Calculated properties

formula & system & method & remark & Gibbs energy of activation at 80 °C taken as the largest increase from the reactants or any preceding minimum [kJ mol⁻¹] & base-10 logarithm of the per-bond Eyring rate in s⁻¹ at 80 °C and an etchant concentration of 1 mol L⁻¹ \\
\hline
F⁻-mediated splitting of Sn(OH)-OSnOH (SnO model cluster) at its Sn–O bond under aqueous conditions & with 3 extra explicit water molecules and 1 M etchant, route where the new group first attaches to the metal & ωB97M-V/SMD//B3LYP-D4 & this method missed its lab check; the change with temperature is unreliable; the metal has fewer neighbors than in many solids, so may react far more easily than its film; the metal may hold too few waters; ωB97M-V's barriers on metals are below measured ones; forms with a further bridge, which can be much lower, were left out & 31.2 & 8.3 \\